PBE+D3 predicts that double perovskite Cs2CuBiCl6 in Fm-3m has a lowest ω_opt(Γ) (< 0 if imaginary) of 56.29 cm-1.